At the HSE06 level, ThNI (space group Pmmn, orthorhombic) shows a computed band gap of 3.8 eV.
According to HSE06, MgZrN2 (space group R-3m, rhombohedral) has a computed band gap of 2.1 eV.
At the r²SCAN+rVV10 level, Cs2HgP (space group R-3m) shows a computed band gap of 1.3 eV.
At the r²SCAN level, Ca7B2 (space group P-3m1, trigonal) shows a computed band gap of 0.0 eV.